Calculated properties

| compound | space group | case | functional | remark | result |
|---|---|---|---|---|---|
| tetragonal Ag2 Au1 | No. 139 | under biaxial strain of +1% in the (001) plane | EAM (force field) | - | E$_{strain}$ 0.960 meV per atom; average in-plane normal stress (+ tensile, − compressive) 0.880 GPa |
| cubic Laves phase TiCo$_{2}$ | - | applied [001]–[110] shear of +3.6% | MEAM (force field) | - | E$_{strain}$ 4.856 meV per atom; tangential stress 3.570 GPa |
| orthorhombic Cl1 H3 Si1 | No. 36 | external pressure of 4 GPa | HSE06+D3 | - | wavenumber of the lowest-lying optical phonon at the Brillouin zone centre (negative if imaginary) 72.82 1/cm |
| rhombohedral As3 Ga7 N2 P2 | No. 160 | under biaxial strain of +0.75% in the (0001) plane | HSE06 | - | calculated band-gap energy 0.00 eV |
| orthorhombic Ba2 S3 | No. 36 | - | r2SCAN | - | mean clamped-ion dielectric constant 5.163; static refractive index n(0) averaged over directions 2.272 |
| monoclinic Cd2 Hg1 Se1 Te2 | No. 5 | - | PBEsol | - | aggregate shear-wave velocity V$_{S}$ 1.498 km s⁻¹; Debye temperature (elastic) 163.8 K |
| tetragonal Mo1 O6 Ta1 V1 | No. 102 | - | r2SCAN | not the ground state | mean atomic volume 11.1 Å^3/atom |
| orthorhombic Ba2 Bi2 Mg1 | No. 36 | - | HSE06 | - | calculated minimum direct band gap 0.913 eV |
| orthorhombic Co2 Gd2 Mn1 | No. 71 | - | HISS | not the ground state; doubtful: it relaxed to a cell whose proportions differ from the given one's by over 8% | total magnetic moment per atom 4.67 μ_B/atom |
| InGa3PSb3 | P3m1 | - | r²SCAN+rVV10 | - | calculated band-gap energy 0.00 eV |
| tetragonal Ga1 Hf4 P1 | No. 97 | - | PBEsol | - | ρ(300 K) 26.8 μΩ·cm |
| tetragonal Cs1 K1 Mg4 P4 Rb2 | No. 107 | - | PBEsol | - | hole effective mass (harmonic mean over directions) 0.735 m_0; G$_{Hill}$ 19.18 GPa; isotropic Young's modulus in the Voigt–Reuss–Hill (VRH) scheme 46.38 GPa; single-crystal elastic constant C11 72.37 GPa; single-crystal elastic constant C12 8.44 GPa |